Calculated properties

a mean-field microkinetic model on optB88-vdW//rev-vdW-DF2 (worse than guessing on published processes) predicts that plasma-free ALD of Rh on Rh(100) with (ethylcyclopentadienyl)(1,3-cyclohexadiene)Rh(I) dosed first and HCOOH second (doses: 10 Pa for 2 s then 100 Pa for 10 s, with 5 s purges, chd: 1,3-cyclohexadiene) (remark: this model missed its lab check; the model has no sink for the precursor's carbon, so any that stays limits growth; no growth of Rh, with solid C favoured; that may be false, as this functional puts deposition too far uphill) has a net Rh GPC at 100 °C of 0.00 atoms/nm², a net Rh GPC at 200 °C of 0.00 atoms/nm² and a net Rh GPC at 300 °C of 0.011 atoms/nm².